Relaxed structures from a DFT study of Zr at the coincidence interface of Cu(111) with Ta-terminated rock-salt TaN(111)

They can include metastable forms and reference structures, such as a clean host or a free molecule. Learned potentials proposed many of the starting structures, and made any amorphous part.

A periodic cell (Cu90N27Ta36Zr), relaxed in r2SCAN with the first 31 atoms held:
154
Lattice="8.849 2.1896 0 -6.3207 6.5687 0 -0.1344 -0.0832 24.7872" pbc="T T T"
N 7.215 2.768 20.003
N 2.068 4.055 20.027
N 5.17 4.877 20.002
N -0.067 6.263 20.035
N 3.069 7.155 19.972
N 1.239 1.227 20.11
N 4.241 1.917 20.127
N -2.952 5.534 20.111
N -0.879 3.367 20.163
Ta 1.726 5.855 21.244
Ta 2.958 0.715 21.276
Ta 5.993 1.456 21.348
Ta 3.802 3.659 21.331
Ta 0.859 2.966 21.392
Ta -4.254 4.325 21.374
Ta -1.238 5.134 21.383
Ta -6.3 6.526 21.372
Ta -2.135 2.138 21.494
Cu 2.815 2.217 23.488
Cu 1.881 4.418 23.471
Cu -4.516 6.466 23.514
Cu 0.386 6.465 23.469
Cu 2.893 6.743 23.49
Cu -1.986 6.762 23.5
Cu 0.352 1.827 23.629
Cu 7.64 2.165 23.6
Cu 5.226 2.514 23.591
Cu -0.539 4.129 23.614
Cu -2.955 4.54 23.603
Cu 4.375 4.782 23.573
Cu -2.065 2.259 23.967
Cu 3.156 3.785 0.8
Cu -0.69 5.91 0.802
Cu 1.841 5.95 0.783
Cu 3.064 8.181 0.807
Cu 1.868 1.543 0.88
Cu 4.334 1.586 0.872
Cu 0.665 3.689 0.892
Cu -3.187 5.995 0.877
Cu 4.392 6.061 0.867
Cu 0.473 8.11 0.876
Cu -0.687 1.525 1.021
Cu -1.909 3.808 1.027
Cu 5.59 3.792 1.007
Cu 1.868 3.024 2.945
Cu 0.575 5.217 2.878
Cu 3.101 5.227 2.877
Cu -4.489 5.256 2.922
Cu -0.715 7.394 2.933
Cu 1.83 7.404 2.867
Cu 0.594 0.835 2.968
Cu 3.102 0.85 2.982
Cu -0.666 3.03 2.988
Cu 4.343 3.022 2.975
Cu 6.874 3.009 2.984
Cu 5.611 5.248 2.983
Cu -1.958 5.257 2.976
Cu 0.567 6.662 4.947
Cu 3.098 6.686 4.945
Cu -1.971 2.293 4.991
Cu 0.583 2.295 5.016
Cu 5.607 2.28 5.019
Cu 8.154 2.262 4.971
Cu -3.24 4.515 5.004
Cu -0.689 4.499 4.984
Cu 1.839 4.492 4.962
Cu 4.338 4.492 5
Cu -4.499 6.69 5.041
Cu -1.97 6.691 5.048
Cu 3.092 2.298 5.075
Cu -0.706 1.501 6.972
Cu -1.975 3.773 6.99
Cu 0.586 3.771 7.017
Cu 5.584 3.752 7.024
Cu -0.695 5.959 7.043
Cu 1.857 5.958 6.999
Cu 4.329 5.964 7.036
Cu 0.559 8.075 7.023
Cu 3.066 3.769 7.111
Cu -5.76 5.931 7.089
Cu -3.257 5.973 7.095
Cu 1.817 1.576 7.164
Cu 4.351 1.566 7.165
Cu -0.7 2.934 8.893
Cu 6.818 2.93 8.963
Cu 0.638 5.273 9.023
Cu 5.594 5.262 8.997
Cu -1.93 5.252 9.055
Cu 0.523 0.76 9.18
Cu 4.277 3.081 9.179
Cu -4.489 5.206 9.185
Cu 3.089 5.243 9.186
Cu 1.826 7.385 9.168
Cu 3.082 0.843 9.261
Cu 1.746 3.032 9.274
Cu -0.698 7.398 9.252
Cu -2.014 2.173 10.8
Cu -3.033 4.514 11.138
Cu 7.788 2.221 11.246
Zr -0.466 4.246 11.155
Cu 0.479 1.865 11.338
Cu 5.342 2.458 11.265
Cu 4.504 4.76 11.286
Cu 2.925 2.273 11.373
Cu 2.117 4.514 11.398
Cu -4.388 6.522 11.351
Cu 0.557 6.633 11.37
Cu -1.896 6.718 11.386
Cu 3.04 6.798 11.369
Ta -1.935 2.329 13.296
Ta 0.221 0.129 13.483
Ta 5.998 1.493 13.527
Ta 3.92 3.685 13.545
Ta -4.068 4.531 13.467
Ta 3.106 0.856 13.582
Ta 1.038 3.067 13.579
Ta -1.148 5.26 13.649
Ta 1.803 5.923 13.641
N -0.332 1.818 14.746
N 5.713 3.317 14.652
N 3.635 5.481 14.722
N 1.447 7.777 14.717
N -2.411 3.915 14.778
N -4.501 6.166 14.841
N 2.637 2.482 14.965
N 0.447 4.621 14.97
N -1.602 6.939 14.989
Ta 2.299 4.334 16.045
Ta 0.241 6.484 16.042
Ta 7.257 2.8 16.141
Ta 5.207 4.898 16.145
Ta 3.026 7.106 16.137
Ta 1.237 1.2 16.194
Ta 4.465 2.189 16.163
Ta -0.861 3.344 16.215
Ta -2.926 5.564 16.204
N 3.104 0.867 17.196
N 1.03 3.043 17.279
N -1.097 5.252 17.27
N 3.76 3.772 17.5
N 1.73 5.863 17.537
N -0.288 7.98 17.485
N -4.229 4.336 17.575
N -6.337 6.52 17.597
N -2.115 2.158 17.67
Ta -0.275 1.827 18.712
Ta 2.545 2.343 18.712
Ta 5.409 3.087 18.719
Ta -2.372 4.012 18.709
Ta 0.348 4.531 18.709
Ta -4.465 6.221 18.667
Ta -1.753 6.79 18.705
Ta 3.375 5.333 18.9
Ta 1.252 7.531 18.91

A slab (Cu91N27Ta36Zr), relaxed in r2SCAN with the first 31 atoms held:
155
Lattice="8.849 2.1896 0 -6.3207 6.5687 0 0 0 35.55" pbc="T T F"
N 3.069 7.155 13.028
N 7.215 2.768 13.059
N 2.068 4.055 13.083
N 5.17 4.877 13.058
N -0.067 6.263 13.091
N 1.239 1.227 13.166
N 4.241 1.917 13.184
N -0.879 3.367 13.219
N -2.952 5.534 13.167
Ta 1.726 5.855 14.301
Ta -3.363 7.284 14.332
Ta 0.859 2.966 14.448
Ta 3.802 3.659 14.387
Ta -1.238 5.134 14.439
Ta 4.595 6.515 14.43
Ta -0.328 8.025 14.405
Ta 2.549 8.716 14.428
Ta 6.714 4.328 14.551
Cu 2.815 2.217 16.544
Cu 1.881 4.418 16.527
Cu 0.386 6.465 16.525
Cu 2.893 6.743 16.546
Cu 5.226 2.514 16.648
Cu 4.375 4.782 16.629
Cu -4.516 6.466 16.57
Cu -1.986 6.762 16.557
Cu 0.352 1.827 16.685
Cu 7.64 2.165 16.657
Cu -0.539 4.129 16.67
Cu -2.955 4.54 16.66
Cu -2.065 2.259 17.023
Zr 5.393 3.061 4.507
Ta 0.223 0.159 6.42
Ta -4.024 4.567 6.42
Ta 3.133 0.884 6.519
Ta -1.947 2.322 6.536
Ta 1.024 3.051 6.576
Ta -1.103 5.261 6.575
Ta 6.023 1.551 6.728
Ta 3.912 3.748 6.728
Ta 1.879 6.003 6.713
N -0.244 1.792 7.801
N -2.413 4.046 7.802
N 3.675 5.636 7.804
N -4.471 6.217 7.757
N 1.58 7.812 7.796
N 5.698 3.352 7.904
N 2.577 2.422 7.967
N 0.392 4.574 7.958
N -1.671 6.838 7.968
Ta 2.28 4.317 8.958
Ta 0.213 6.47 8.962
Ta 1.253 1.182 9.221
Ta 4.417 2.12 9.229
Ta 7.361 2.807 9.219
Ta -0.867 3.364 9.219
Ta 5.222 5.033 9.219
Ta -2.961 5.569 9.224
Ta 3.15 7.23 9.219
N 3.095 0.853 10.26
N 1.032 3.066 10.282
N -1.086 5.268 10.281
N 3.767 3.8 10.452
N 1.76 5.889 10.478
N -0.258 7.973 10.46
N 6.719 4.332 10.7
N 4.632 6.54 10.708
N 2.52 8.735 10.714
Ta 2.555 2.383 11.748
Ta 5.397 3.071 11.745
Ta 0.365 4.546 11.746
Ta -4.453 6.234 11.737
Ta -1.72 6.809 11.749
Ta -0.274 1.865 11.762
Ta -2.341 4.007 11.758
Ta 3.375 5.311 11.92
Ta 1.236 7.529 11.929
Cu 1.717 5.876 18.648
Cu 1.74 1.471 18.728
Cu 4.214 1.507 18.72
Cu 3.031 3.707 18.651
Cu -0.813 5.835 18.662
Cu -3.314 5.913 18.729
Cu 4.268 5.976 18.724
Cu 0.358 8.034 18.739
Cu 2.94 8.101 18.665
Cu 0.535 3.622 18.752
Cu -0.809 1.453 18.879
Cu -2.034 3.729 18.881
Cu 5.47 3.711 18.862
Cu 2.982 5.148 20.748
Cu 0.477 0.759 20.834
Cu 2.985 0.77 20.818
Cu 4.227 2.947 20.827
Cu 1.742 2.951 20.802
Cu 0.456 5.149 20.761
Cu -4.606 5.167 20.79
Cu -2.074 5.175 20.839
Cu -0.826 7.323 20.798
Cu 1.717 7.335 20.755
Cu 6.764 2.94 20.858
Cu -0.789 2.96 20.861
Cu 5.5 5.165 20.854
Cu 1.715 4.416 22.846
Cu 0.455 6.604 22.847
Cu 2.98 6.598 22.84
Cu -2.076 2.223 22.899
Cu 0.46 2.22 22.89
Cu 2.976 2.22 22.89
Cu 5.501 2.218 22.887
Cu 8.044 2.213 22.875
Cu -3.342 4.42 22.886
Cu -0.808 4.422 22.881
Cu 4.234 4.412 22.874
Cu -4.598 6.597 22.887
Cu -2.076 6.61 22.893
Cu -0.813 1.49 24.946
Cu -2.077 3.687 24.946
Cu 0.451 3.685 24.935
Cu 2.972 3.686 24.936
Cu 5.501 3.685 24.945
Cu -0.81 5.878 24.937
Cu 1.714 5.874 24.918
Cu 4.24 5.874 24.932
Cu 0.45 8.062 24.934
Cu 2.98 8.056 24.935
Cu 1.714 1.491 24.951
Cu 4.24 1.497 24.954
Cu -3.34 5.874 24.952
Cu 0.448 0.753 27
Cu 2.976 0.758 27.008
Cu -0.815 2.947 26.996
Cu 1.709 2.947 26.998
Cu 4.235 2.95 27.001
Cu 6.766 2.948 26.997
Cu -4.609 5.136 26.999
Cu -2.077 5.139 27.001
Cu 0.45 5.138 26.99
Cu 2.973 5.139 26.99
Cu 5.502 5.14 26.997
Cu -0.815 7.328 26.999
Cu 1.711 7.326 26.991
Cu -2.082 2.216 29.037
Cu 0.446 2.215 29.039
Cu 2.974 2.216 29.044
Cu 5.503 2.217 29.039
Cu 8.031 2.215 29.038
Cu -3.344 4.406 29.04
Cu -0.815 4.405 29.038
Cu 1.711 4.406 29.036
Cu 4.238 4.407 29.038
Cu -4.61 6.593 29.044
Cu -2.079 6.596 29.044
Cu 0.449 6.595 29.036
Cu 2.975 6.594 29.036

A slab (Cu91N27Ta36Zr), relaxed in r2SCAN with the first 31 atoms held:
155
Lattice="8.849 2.1896 0 -6.3207 6.5687 0 0 0 35.55" pbc="T T F"
N 3.069 7.155 13.028
N 7.215 2.768 13.059
N 2.068 4.055 13.083
N 5.17 4.877 13.058
N -0.067 6.263 13.091
N 1.239 1.227 13.166
N 4.241 1.917 13.184
N -0.879 3.367 13.219
N -2.952 5.534 13.167
Ta 1.726 5.855 14.301
Ta -3.363 7.284 14.332
Ta 0.859 2.966 14.448
Ta 3.802 3.659 14.387
Ta -1.238 5.134 14.439
Ta 4.595 6.515 14.43
Ta -0.328 8.025 14.405
Ta 2.549 8.716 14.428
Ta 6.714 4.328 14.551
Cu 2.815 2.217 16.544
Cu 1.881 4.418 16.527
Cu 0.386 6.465 16.525
Cu 2.893 6.743 16.546
Cu 5.226 2.514 16.648
Cu 4.375 4.782 16.629
Cu -4.516 6.466 16.57
Cu -1.986 6.762 16.557
Cu 0.352 1.827 16.685
Cu 7.64 2.165 16.657
Cu -0.539 4.129 16.67
Cu -2.955 4.54 16.66
Cu -2.065 2.259 17.023
Zr -2.631 5.879 4.383
Ta 0.17 0.141 6.486
Ta -1.936 2.31 6.456
Ta -4.047 4.53 6.486
Ta 3.121 0.885 6.622
Ta 6.006 1.548 6.565
Ta 1.024 3.053 6.598
Ta 3.915 3.747 6.606
Ta -1.095 5.253 6.621
Ta 1.853 5.963 6.749
N 5.687 3.318 7.745
N -0.32 1.805 7.819
N -2.404 3.969 7.811
N 3.684 5.489 7.842
N -4.491 6.183 7.808
N 1.446 7.845 7.796
N 2.611 2.516 7.997
N 0.408 4.54 7.997
N -1.596 6.888 7.989
Ta 2.255 4.338 9.014
Ta 0.249 6.453 9.008
Ta 1.241 1.177 9.213
Ta 4.462 2.163 9.229
Ta 7.261 2.833 9.226
Ta 5.242 4.931 9.219
Ta -2.95 5.556 9.221
Ta 3.075 7.172 9.184
Ta -0.877 3.356 9.268
N 3.098 0.853 10.232
N 1.027 3.036 10.312
N -1.102 5.269 10.303
N 3.754 3.789 10.496
N 1.746 5.873 10.541
N -0.266 7.952 10.489
N 4.621 6.532 10.644
N 2.51 8.726 10.662
N 6.732 4.344 10.763
Ta -4.458 6.233 11.723
Ta -1.74 6.809 11.748
Ta -0.272 1.845 11.771
Ta 2.555 2.354 11.751
Ta 5.407 3.068 11.753
Ta -2.359 4.014 11.763
Ta 0.354 4.536 11.752
Ta 3.382 5.319 11.941
Ta 1.244 7.53 11.945
Cu 1.717 5.872 18.647
Cu 1.74 1.467 18.728
Cu 4.213 1.504 18.72
Cu 3.03 3.704 18.651
Cu -0.814 5.832 18.661
Cu -3.315 5.91 18.729
Cu 4.267 5.972 18.725
Cu 0.358 8.031 18.738
Cu 2.94 8.097 18.665
Cu 0.535 3.617 18.751
Cu -0.81 1.449 18.879
Cu -2.034 3.726 18.881
Cu 5.469 3.708 18.862
Cu 2.98 5.142 20.748
Cu 0.476 0.753 20.833
Cu 2.984 0.764 20.818
Cu 1.741 2.946 20.801
Cu 4.226 2.942 20.827
Cu 0.454 5.143 20.76
Cu -4.607 5.161 20.791
Cu -2.075 5.17 20.839
Cu -0.827 7.317 20.797
Cu 1.716 7.329 20.755
Cu 6.763 2.934 20.857
Cu -0.79 2.954 20.861
Cu 5.499 5.159 20.854
Cu 1.713 4.408 22.845
Cu 0.453 6.596 22.846
Cu 2.978 6.59 22.84
Cu -2.078 2.215 22.899
Cu 0.458 2.212 22.889
Cu 2.975 2.213 22.89
Cu 5.5 2.211 22.886
Cu 8.042 2.206 22.875
Cu -3.344 4.413 22.887
Cu -0.809 4.415 22.881
Cu 4.232 4.405 22.874
Cu -4.6 6.59 22.887
Cu -2.078 6.603 22.893
Cu -0.815 1.481 24.946
Cu -2.079 3.678 24.946
Cu 0.449 3.676 24.934
Cu 2.97 3.678 24.936
Cu 5.499 3.676 24.945
Cu -0.812 5.87 24.937
Cu 1.712 5.865 24.918
Cu 4.238 5.865 24.932
Cu 2.978 8.047 24.935
Cu 0.448 8.053 24.934
Cu 1.712 1.482 24.951
Cu 4.238 1.488 24.953
Cu -3.342 5.866 24.952
Cu 0.445 0.743 27
Cu 2.973 0.748 27.008
Cu -0.818 2.937 26.996
Cu 1.707 2.938 26.998
Cu 4.232 2.94 27.001
Cu 6.763 2.938 26.996
Cu -4.612 5.125 26.999
Cu -2.079 5.129 27.001
Cu 0.447 5.128 26.99
Cu 2.971 5.129 26.99
Cu 5.5 5.13 26.997
Cu -0.818 7.318 26.999
Cu 1.708 7.316 26.99
Cu -2.084 2.205 29.037
Cu 0.444 2.203 29.039
Cu 2.971 2.205 29.044
Cu 5.5 2.207 29.039
Cu 8.028 2.204 29.037
Cu -3.347 4.395 29.04
Cu -0.818 4.394 29.038
Cu 1.708 4.395 29.036
Cu 4.236 4.396 29.038
Cu -4.612 6.582 29.044
Cu -2.082 6.585 29.044
Cu 0.446 6.584 29.036
Cu 2.972 6.583 29.036

A slab (Cu91N27Ta36Zr), relaxed in r2SCAN with the first 31 atoms held:
155
Lattice="8.849 2.1896 0 -6.3207 6.5687 0 0 0 35.55" pbc="T T F"
N 3.069 7.155 13.028
N 7.215 2.768 13.059
N 2.068 4.055 13.083
N 5.17 4.877 13.058
N -0.067 6.263 13.091
N 1.239 1.227 13.166
N 4.241 1.917 13.184
N -0.879 3.367 13.219
N -2.952 5.534 13.167
Ta 1.726 5.855 14.301
Ta -3.363 7.284 14.332
Ta 0.859 2.966 14.448
Ta 3.802 3.659 14.387
Ta -1.238 5.134 14.439
Ta 4.595 6.515 14.43
Ta -0.328 8.025 14.405
Ta 2.549 8.716 14.428
Ta 6.714 4.328 14.551
Cu 2.815 2.217 16.544
Cu 1.881 4.418 16.527
Cu 0.386 6.465 16.525
Cu 2.893 6.743 16.546
Cu 5.226 2.514 16.648
Cu 4.375 4.782 16.629
Cu -4.516 6.466 16.57
Cu -1.986 6.762 16.557
Cu 0.352 1.827 16.685
Cu 7.64 2.165 16.657
Cu -0.539 4.129 16.67
Cu -2.955 4.54 16.66
Cu -2.065 2.259 17.023
Zr 3.389 5.361 4.543
Ta 0.217 0.215 6.404
Ta -1.858 2.385 6.394
Ta 1.031 3.084 6.524
Ta 3.143 0.893 6.59
Ta -4.041 4.532 6.583
Ta -1.081 5.268 6.591
Ta 6.093 1.628 6.681
Ta 3.928 3.761 6.751
Ta 1.825 5.956 6.769
N 5.826 3.421 7.73
N -0.257 1.85 7.767
N -2.306 3.964 7.809
N -4.535 6.283 7.8
N 1.547 7.864 7.764
N 2.532 2.429 7.951
N 0.421 4.603 7.956
N 3.639 5.579 7.955
N -1.668 6.812 7.984
Ta 4.434 2.151 9.018
Ta 2.269 4.279 9.021
Ta 0.215 6.507 8.993
Ta 7.356 2.858 9.211
Ta 5.303 4.954 9.202
Ta -2.967 5.572 9.178
Ta 3.076 7.265 9.212
Ta 1.249 1.208 9.25
Ta -0.833 3.378 9.271
N 3.144 0.885 10.219
N 1.046 3.067 10.345
N -1.1 5.292 10.28
N 3.834 3.731 10.44
N 6.001 1.487 10.451
N 1.747 5.887 10.49
N 4.626 6.525 10.646
N 6.73 4.339 10.733
N 2.506 8.741 10.726
Ta -4.441 6.23 11.724
Ta -1.736 6.809 11.742
Ta -0.273 1.855 11.774
Ta 2.566 2.36 11.756
Ta 5.401 3.1 11.835
Ta -2.351 4.031 11.754
Ta 0.354 4.565 11.765
Ta 3.375 5.31 11.888
Ta 1.241 7.521 11.922
Cu 1.72 5.883 18.648
Cu 1.743 1.478 18.729
Cu 4.217 1.514 18.721
Cu 3.034 3.714 18.652
Cu -0.81 5.843 18.663
Cu -3.311 5.92 18.727
Cu 4.271 5.983 18.724
Cu 0.362 8.042 18.742
Cu 2.943 8.108 18.665
Cu 0.538 3.629 18.752
Cu -0.807 1.461 18.881
Cu -2.03 3.736 18.88
Cu 5.472 3.718 18.864
Cu 2.987 5.16 20.748
Cu 0.482 0.77 20.835
Cu 2.989 0.78 20.818
Cu 1.747 2.963 20.802
Cu 4.232 2.958 20.828
Cu -4.601 5.178 20.79
Cu -2.069 5.186 20.838
Cu 0.461 5.16 20.761
Cu -0.821 7.335 20.799
Cu 1.723 7.346 20.756
Cu -0.784 2.972 20.862
Cu 6.768 2.952 20.86
Cu 5.505 5.176 20.854
Cu 1.721 4.431 22.846
Cu 0.462 6.62 22.847
Cu 2.987 6.613 22.84
Cu -2.069 2.238 22.9
Cu 0.467 2.236 22.89
Cu 2.983 2.235 22.89
Cu 5.508 2.234 22.888
Cu 8.051 2.229 22.876
Cu -3.335 4.435 22.886
Cu -0.801 4.438 22.882
Cu 4.241 4.427 22.875
Cu -4.592 6.612 22.888
Cu -2.07 6.625 22.893
Cu -0.805 1.509 24.947
Cu -2.069 3.706 24.947
Cu 0.459 3.704 24.935
Cu 2.98 3.705 24.936
Cu 5.509 3.704 24.945
Cu -0.802 5.897 24.938
Cu 1.722 5.893 24.918
Cu 4.248 5.893 24.933
Cu 0.458 8.081 24.935
Cu 2.988 8.075 24.936
Cu 1.722 1.51 24.952
Cu 4.248 1.516 24.954
Cu -3.332 5.893 24.953
Cu 0.457 0.774 27.001
Cu 2.985 0.779 27.009
Cu -0.806 2.968 26.997
Cu 1.718 2.969 26.998
Cu 4.244 2.971 27.001
Cu 6.775 2.969 26.997
Cu -4.6 5.157 27
Cu -2.068 5.16 27.002
Cu 0.459 5.159 26.991
Cu 2.982 5.16 26.991
Cu 5.511 5.161 26.997
Cu -0.806 7.35 27
Cu 1.72 7.347 26.991
Cu -2.072 2.239 29.038
Cu 0.456 2.237 29.04
Cu 2.983 2.239 29.044
Cu 5.512 2.24 29.04
Cu 8.041 2.237 29.038
Cu -3.334 4.429 29.041
Cu -0.805 4.428 29.039
Cu 1.721 4.428 29.036
Cu 4.248 4.43 29.039
Cu -4.6 6.616 29.045
Cu -2.07 6.619 29.044
Cu 0.458 6.617 29.037
Cu 2.985 6.617 29.036

A slab (Cu90N27Ta36Zr), relaxed in r2SCAN with the first 31 atoms held:
154
Lattice="8.849 2.1896 0 -6.3207 6.5687 0 0 0 35.55" pbc="T T F"
N 3.069 7.155 13.028
N 7.215 2.768 13.059
N 2.068 4.055 13.083
N 5.17 4.877 13.058
N -0.067 6.263 13.091
N 1.239 1.227 13.166
N 4.241 1.917 13.184
N -0.879 3.367 13.219
N -2.952 5.534 13.167
Ta 1.726 5.855 14.301
Ta -3.363 7.284 14.332
Ta 0.859 2.966 14.448
Ta 3.802 3.659 14.387
Ta -1.238 5.134 14.439
Ta 4.595 6.515 14.43
Ta -0.328 8.025 14.405
Ta 2.549 8.716 14.428
Ta 6.714 4.328 14.551
Cu 2.815 2.217 16.544
Cu 1.881 4.418 16.527
Cu 0.386 6.465 16.525
Cu 2.893 6.743 16.546
Cu 5.226 2.514 16.648
Cu 4.375 4.782 16.629
Cu -4.516 6.466 16.57
Cu -1.986 6.762 16.557
Cu 0.352 1.827 16.685
Cu 7.64 2.165 16.657
Cu -0.539 4.129 16.67
Cu -2.955 4.54 16.66
Cu -2.065 2.259 17.023
Ta -1.97 2.309 6.514
Ta 0.163 0.096 6.561
Ta 3.098 0.858 6.595
Ta 5.985 1.535 6.604
Ta 0.99 3.024 6.597
Ta 3.888 3.722 6.606
Ta -4.097 4.519 6.561
Ta -1.141 5.235 6.598
Ta 1.827 5.96 6.769
N -0.329 1.807 7.836
N 5.635 3.296 7.777
N -2.409 3.968 7.843
N 0.34 4.532 7.946
N 3.697 5.445 7.869
N -4.488 6.207 7.855
N 1.385 7.846 7.857
N 2.626 2.467 7.966
N -1.629 6.893 7.967
Ta 2.209 4.317 8.974
Ta 0.204 6.407 8.977
Ta 3.053 7.14 9.144
Ta 1.234 1.205 9.243
Ta 4.443 2.147 9.248
Ta 7.239 2.853 9.246
Ta 5.262 4.909 9.247
Ta -0.884 3.351 9.286
Ta -2.945 5.56 9.252
N 3.083 0.851 10.245
N 1.027 3.056 10.32
N -1.099 5.266 10.318
N 3.734 3.795 10.462
N 1.742 5.875 10.496
N -0.266 7.945 10.476
N 4.606 6.54 10.615
N 2.517 8.71 10.625
N 6.735 4.346 10.798
Ta 5.391 3.071 11.746
Ta -4.46 6.226 11.729
Ta -0.268 1.834 11.767
Ta 2.562 2.367 11.754
Ta -2.371 4.015 11.764
Ta 0.362 4.545 11.761
Ta -1.74 6.815 11.754
Ta 3.384 5.315 11.922
Ta 1.241 7.536 11.933
Cu 1.717 5.874 18.646
Cu 1.742 1.469 18.729
Cu 4.214 1.506 18.721
Cu 3.03 3.706 18.651
Cu -0.814 5.835 18.662
Cu -3.315 5.912 18.73
Cu 4.267 5.975 18.724
Cu 0.356 8.032 18.739
Cu 2.94 8.1 18.666
Cu 0.534 3.619 18.753
Cu -0.81 1.451 18.88
Cu -2.036 3.73 18.881
Cu 5.469 3.71 18.863
Cu 2.981 5.146 20.748
Cu 0.479 0.757 20.832
Cu 2.986 0.766 20.823
Cu 1.742 2.948 20.802
Cu 4.225 2.945 20.828
Cu 0.455 5.146 20.76
Cu -4.607 5.163 20.791
Cu -2.074 5.174 20.843
Cu -0.828 7.319 20.801
Cu 1.715 7.332 20.754
Cu 6.762 2.934 20.856
Cu -0.793 2.958 20.86
Cu 5.499 5.163 20.854
Cu 1.716 4.41 22.845
Cu 0.454 6.599 22.848
Cu 2.979 6.593 22.84
Cu -2.078 2.217 22.894
Cu 0.46 2.216 22.885
Cu 2.977 2.214 22.894
Cu 5.499 2.212 22.888
Cu 8.046 2.208 22.869
Cu -3.342 4.416 22.889
Cu -0.806 4.419 22.883
Cu 4.233 4.409 22.875
Cu -4.597 6.591 22.889
Cu -2.076 6.604 22.907
Cu -0.814 1.482 24.932
Cu 1.715 1.482 24.949
Cu -2.076 3.682 24.944
Cu 0.451 3.679 24.932
Cu 2.972 3.679 24.938
Cu 5.5 3.675 24.942
Cu -0.81 5.872 24.95
Cu 1.714 5.867 24.919
Cu 4.239 5.868 24.934
Cu 2.981 8.049 24.933
Cu 0.448 8.054 24.931
Cu 4.239 1.488 24.968
Cu -3.339 5.867 24.966
Cu 2.987 0.745 27.05
Cu 0.443 0.752 26.989
Cu -0.816 2.935 26.985
Cu 1.702 2.944 26.99
Cu 4.237 2.943 27.007
Cu 6.772 2.942 26.985
Cu -4.607 5.131 27.004
Cu -2.076 5.145 27.041
Cu 0.449 5.133 26.995
Cu 2.974 5.133 26.999
Cu 5.506 5.124 26.987
Cu -0.825 7.315 27.04
Cu 1.719 7.324 26.98
Cu -2.061 2.232 29.041
Cu 0.457 2.18 29.043
Cu 8.001 2.214 29.042
Cu 5.522 2.291 29.049
Cu -3.371 4.325 29.047
Cu -0.755 4.342 29.044
Cu 0.527 6.602 29.043
Cu 2.924 2.271 29.055
Cu 1.704 4.425 29.054
Cu 4.222 4.383 29.057
Cu -4.688 6.565 29.053
Cu 3 6.584 29.055
Zr -2.079 6.588 29.478
